DFT results

HLE16 run on Zn5Hg3S7Se [P3m1] finished: reciprocal of the direction-averaged inverse hole effective mass = 0.652 m_e
PBEsol run on Na2PbCdCl6 [R3], +1.5% uniaxial strain along [1-100] (remark: without LO-TO splitting) finished: ω_max(Γ) = 245 1/cm
LDA run on Ru6ZrP4 [P-6m2] finished: calculated bandgap energy = 0.0 eV
optPBE-vdW run on CuIrBa2 [R3m] finished: calculated bandgap energy = 0.0 eV